Simulation summary

Compound & System & Method & Remark & Result \\
\hline
pristine Ti(0001) & F atom (bonded to 3 Ti of the surface; one of 2 alike) of reacted hexafluoroacetylacetone (enol) (split into C5HF4O2 (on Ti), 2 × F (on Ti) and H (on Ti)), surface concentration Γ = 0.84 nm⁻² & PBEsol ΔSCF on r²SCAN+rVV10 geometries & its lab check passed, but had no case like this; other products may be lower & core-level F 1s binding energy (from the Fermi level, calibrated to one measured line) 685.85 eV \\
Cl/Si(111) (1 ML, one Cl on each top Si) & F atom (bonded to Si of the surface; F-surface Si 1.64 Å) of reacted XeF2 (split into Xe (with no bond to the surface) and 2 × F (on Si)), surface concentration Γ = 0.87 nm⁻² & PBEsol ΔSCF on r²SCAN+rVV10 geometries & its lab check passed, but had no case like this; other products may be lower & core-level F 1s binding energy (from the vacuum level of the adsorbate-free surface, calibrated to one measured line) 691.42 eV \\
Si(001)–HfO$_{2}$ interface & added F atom (bonded to 1 Si at 1.67 Å and 1 Hf at 2.66 Å with an angle of 119°; 0.5 Å into the amorphous HfO2 from the interface) at an O vacancy with added F (charge +1; 0.5 Å into the amorphous HfO2 from the interface) in a stack & PBEsol ΔSCF on HSE06 geometries & atoms' shifts narrowly missed their lab check; one small model of the interface & core-level F 1s binding energy (from the valence band maximum of Si, calibrated to one measured line) 686.33 eV \\
bare W(110) & F atom (bonded to W; F-W 1.87 Å) of intact adsorbed WF6, coverage 0.88 per nm² & PBEsol ΔSCF on r²SCAN+rVV10 geometries & its lab check passed, but had no case like this; at best metastable, as a reacted form is lower; a charge-transfer final state, so the main line may lie higher & core-level F 1s binding energy (from the Fermi level, calibrated to one measured line) 683.99 eV \\
(0001) surface of ruthenium with every fcc hollow occupied by one hydrogen atom & F atom (bonded to C; one of 2 alike) of intact adsorbed CF2, surface concentration Γ = 0.99 nm⁻² & PBEsol ΔSCF on r²SCAN+rVV10 geometries & its lab check passed, but had no case like this; at best metastable, as a reacted form is lower; a bond of the surface opens & core-level F 1s binding energy (from the Fermi level, calibrated to one measured line) 685.84 eV \\
hydroxylated α-Al2O3(0001), with 15.3 bridging OH per nm² & F atom (in HF, which has no bond to the surface; bonded to H; accepting an H bond from O, donating an H bond to O) of reacted atomic F (turned into HF (with H from the slab, with no bond to the surface)), coverage 0.73 per nm² & HSE06 ΔSCF on r²SCAN+rVV10 geometries & its lab check passed, but had no case like this; other products may be lower & core-level F 1s binding energy (from the vacuum level of the adsorbate-free surface, calibrated to one measured line) 689.90 eV \\
bare Cu(100) & F atom (bonded to 2 Cu of the surface; F-surface Cu 2.05 to 2.10 Å; one of 2 alike) of reacted SF6 (split into F3S (with no bond to the surface) and 3 × F (on Cu)), coverage 0.99 per nm² & r²SCAN ΔSCF on r²SCAN+rVV10 geometries & its lab check passed, but had no case like this; other products may be lower & core-level F 1s binding energy (from the Fermi level, calibrated to one measured line) 683.61 eV \\
aminated monoclinic HfO$_{2}$(001) with 3.8 × 10¹⁴ cm⁻² bridging NH$_{2}$ and 3.8 × 10¹⁴ cm⁻² bridging OH & F atom (bonded to Si; accepting an H bond from N) of intact adsorbed SiF4, surface concentration Γ = 0.95 nm⁻² & PBEsol ΔSCF on r²SCAN+rVV10 geometries & its lab check passed, but had no case like this; the surface is metastable, as it has a lower form & core-level F 1s binding energy (from the vacuum level of the adsorbate-free surface, calibrated to one measured line) 690.78 eV \\